Within optB88-vdW//rev-vdW-DF2, Ru(cyclo[CH2CHCHCHCHCH]) adsorbed on Ru(0001) precovered with 9.8 O per nm² (surface cell area 1.02 nm²) (remark: the same calculation in rev-vdW-DF2 missed its lab check on clean surfaces; it binds differently on the clean surface) is found to have a change in adsorption energy from the clean surface (positive if weaker) of 0.26 eV. Within optB88-vdW//rev-vdW-DF2, adsorbed Zn(C₂H₅)₂ on Mo(110) with preadsorbed F at 10.7 atoms/nm² (surface cell area 1.12 nm²) (remark: the same calculation in rev-vdW-DF2 missed its lab check on clean surfaces; the layer rearranges into a higher form than its reference, and a lower one may exist; an adsorbed state may be short-lived; it may split as it lands; the layer has a lower arrangement that the search missed) is found to have a change in adsorption energy from the clean surface (positive if weaker) of 0.23 eV. adsorbed Rh(CH₂CHCH₂)₃ on Rh(111) with preadsorbed O at 10.2 atoms/nm² (surface cell area 1.57 nm²) was studied in optB88-vdW//rev-vdW-DF2 (remark: the same calculation in rev-vdW-DF2 missed its lab check on clean surfaces; it may split as it lands), where its change in adsorption energy from the clean surface (positive if weaker) equals -0.13 eV. Within rev-vdW-DF2, adsorbed Zn(C₂H₅)₂ on Ir(111) with preadsorbed Zn at 15.5 atoms/nm² (surface cell area 1.03 nm²) (remark: this method missed its lab check on clean surfaces; an adsorbed state may be short-lived; it may split as it lands) is found to have a change in adsorption energy from the clean surface (positive if weaker) of 1.41 eV. Within r2SCAN+rVV10//rev-vdW-DF2, Ni(iPr-amd)2 adsorbed on Ni/Si-terminated NiSi(111) precovered with 2.6 H per nm² (1.54 nm² cell, iPr-amd: N,N'-diisopropylacetamidinate) (remark: the same calculation in rev-vdW-DF2 missed its lab check on clean surfaces; the surface itself rearranges; the layer rearranges into a higher form than its reference, and a lower one may exist; it binds differently on the clean surface) is found to have a change in adsorption energy from the clean surface (positive if weaker) of 0.75 eV. Within RPBE//rev-vdW-DF2, Cu(hfac)2 adsorbed on Al-terminated θ-CuAl2(001) precovered with 3.8 CH3 per nm² (1.83 nm² cell, hfac: hexafluoroacetylacetonate) (remark: the same calculation in rev-vdW-DF2 missed its lab check on clean surfaces; the surface itself rearranges; it may split as it lands; the search may have missed a lower arrangement of the layer; it binds differently on the clean surface) is found to have a change in adsorption energy from the clean surface (positive if weaker) of 1.67 eV. SiHCl2 adsorbed on Si-terminated tetragonal MoSi2(112) precovered with 4.0 N(CH3)2 per nm² (surface cell area 1.24 nm²) was studied in RPBE//rev-vdW-DF2 (remark: the same calculation in rev-vdW-DF2 missed its lab check on clean surfaces; an adsorbed state may be short-lived), where its change in adsorption energy from the clean surface (positive if weaker) equals 1.70 eV.